Computed values

Task: estimate the DFT (LDA) result for tetragonal Ba₂OSnSr (space group P4/mmm) (remark: doubtful: it includes the strain energy of another functional's geometry).
Answer: energy of mixing from Ba3SnO and Sr3SnO in the Pm-3m structure 23.37 meV/atom